AlN, aluminum-site iridium, charge -1, spin 3/2, about C3v symmetry, nucleus: N with 3 Al at 1.84 Å and 1 Ir at 2.10 Å, 2.1 Å from the atom with the most spin / DD-PBE0 on HSE06 geometries / a_iso(¹⁴N): 2.85 MHz / axial part b of the ¹⁴N hyperfine interaction (A∥ = a_iso + 2b): 0.67 MHz / ¹⁴N nuclear quadrupole coupling constant: 1.69 MHz / Voronoi spin population of the atom: 0.147 electrons